{"formula": "α-cristobalite SiO2(101) with 4.9 single silanols per nm²", "case": "O atom (in C3H9O3Si; bonded to 2 O) of the adsorbed product of the step O-SiMe3* + O3 → O-SiMe2(CH2-OOOH)* (earlier: SiMe3(NMe2) binds at O-H and loses NMe2 as HNMe2), coverage 0.61 per nm²", "xc": "r2SCAN ΔSCF on r2SCAN+rVV10 geometries", "remark": "its lab check passed, but had no case like this; the product may have lower forms", "initial-state contribution to the substrate-referenced oxygen 1s binding-energy shift [eV]": 3.06}